[DFT (PBEsol)] Rb2WI6 (Fm-3m) (remark: without LO-TO splitting): ω_max(Γ) = 170 1/cm
[PBE+D3(BJ)] LaVS4 (P2/m): volume = 19.4 Å^3/atom
[DFT (PBE)] Ag6O2ClBr (P4/mmm): E_form = -0.13 eV atom⁻¹
[r2SCAN meta-GGA] ZrTaC2 (P4/mmm), +6.75% shear strain between [001] and [110]: DOS within ~0.2 eV of EF = 0.267 states/eV per atom, average vF = 7.879 10⁵ m/s, strain-induced change in total energy = 31.54 meV/atom, σ_shear = 12.76 GPa
[DFT (PBEsol)] CaAuAs (P63/mmc), +2% biaxial strain in the (10-10) plane: volume = 22.4 Å^3/atom
[DFT (PBEsol)] Pb2TiSnO6 (Pmm2), +1.5% biaxial strain in the (001) plane, other dimensions held: average nearest-neighbor distance ⟨dNN⟩ = 2.058 Å, min. Pb–1NN distance = 2.496 Å, maximum first-shell Pb–neighbour separation r_max = 2.921 Å
[MACE-MPA-0 (machine-learned potential)] VTiSi2 (P21/m): K0 = 149 GPa
[GFN1-xTB (tight binding)] SiGe (R3m), +1% biaxial strain in the (11-20) plane, other dimensions held (remark: doubtful: the gap is so narrow that the bands may be inverted): directionally averaged hole effective mass (harmonic mean) = 0.163 m₀
[r2SCAN meta-GGA] chalcopyrite ZnGeP2 (I-42d), -2% biaxial strain in the (001) plane: directionally averaged hole effective mass (harmonic mean) = 0.215 m₀, strain-induced change in total energy = 7.838 meV/atom, ⟨σ∥⟩ (tension positive) = -3.122 GPa [measured: unstrained ZnGeP2 (chalcopyrite, I-42d): hole mass = 0.5 m_e]
[optB88-vdW] ordered YTe0.5Se0.5 (R-3m) (remark: doubtful): average vF = 4.380 10⁵ m/s
[r²SCAN+rVV10] CdSnO2 (P4mm): theoretical band gap Eg = 0.00 eV
[HSE06@PBE] indium(II) sulfide, 2D sheet, +1% biaxial strain in its plane: theoretical lowest direct bandgap = 2.861 eV
[PET-OMat-S (machine-learned potential)] Cr3Ge2 (P-6m2): volume = 14.2 Å^3/atom
[DFT (PBEsol)] B2 ZrRu (Pm-3m): K0 = 202 GPa
[DFT (PBEsol)] WGeSi (Pm): DOS within ~0.4 eV of EF = 0.210 states/eV per atom
[LDA (VWN)] tellurium (P4/mmm): DOS within ~0.4 eV of EF = 0.581 states/eV per atom